First-principles data

With DFT (r2SCAN), we obtain for antipolar orthorhombic (Pbca) ZrO2 with Ge on 6.25% of the cation sites (clamped to the polar phase's (001) plane at -1% biaxial strain, in its own lowest orientation, one quasi-random Zr30Ge2O64 cell) (remark: not checked against measurements) an energy relative to the polar Pca21 film of 16.0 meV per formula unit. With a collision-limit estimate on ωB97M-V//PBE0-D3(BJ), we obtain for the gas-phase reaction SeMe(NEtMe) → SeMe + NEtMe (remark: not checked against measurements) a log10 of an upper bound on the high-pressure rate constant in s⁻¹ (200 °C) of -2.4, a log10 of an upper bound on the high-pressure rate constant in s⁻¹ (300 °C) of 1.3 and a log10 of an upper bound on the high-pressure rate constant in s⁻¹ (400 °C) of 3.9. Calculations on polar orthorhombic (Pca21) HfO₂ with Mg on 9.38% of the cation sites and compensating vacancies on 4.69% of the O sites (σ = 0, single SQS configuration, Hf₂₉Mg₃O₆₁) with DFT (LDA) yield a mean static permittivity (at fixed strain) of 24.9, a static permittivity along the long axis a (at fixed strain) of 20.3, a static permittivity along b (at fixed strain) of 23.9 and a static permittivity along the polar axis c (at fixed strain) of 30.5. Calculations on CH4 adsorbed on Si-terminated ZrSi2(021) (axes c < a < b) with RPBE//rev-vdW-DF2 (remark: the same calculation in rev-vdW-DF2 missed its lab check) yield an adsorption energy (negative if bound) of 0.05 eV. With HISS, we obtain for an O dangling bond (backed by one Si) near the interface of SiO2 on Si(001) (3.8 Å into the amorphous SiO2 from interface 1, total charge 0, reaction: O-H → bare O + H on a nearby anion) (remark: one path at one site in one model; not checked against measurements) a reaction energy (final less initial state) of 2.48 eV. Calculations on Y-substituted GaN in the layered hexagonal phase, kept flat, with Y at 8.33% cation-site occupancy (σ = 0, single SQS configuration, Ga₄₄Y₄N₄₈) with DFT (LDA) (remark: not checked against measurements) yield an energy relative to the wurtzite phase of 406.7 meV per formula unit. With HSE06 on r2SCAN+rVV10 geometries, we obtain for the 180° DW on (213̄0) in wurtzite-type BeO (IDB*-type boundary kinked every 2½ cells, advancing by displacement of its kinks) (remark: not checked against measurements) a wall energy of 233.1 mJ/m² and a barrier for the whole wall to move one step of 194.4 mJ/m². With HSE06 on r2SCAN geometries, we obtain for Ge (Fd-3m) with In on 3.12% of the Ge sites (1.4×10²¹ cm⁻³) (periodic array of neutral dopants, at the undoped r2SCAN lattice, no spin-orbit coupling, conduction band edge taken at L) (remark: not checked against measurements; the band edge that is followed isn't the host's outermost in this method) a theoretical band gap of the undoped host of 0.733 eV.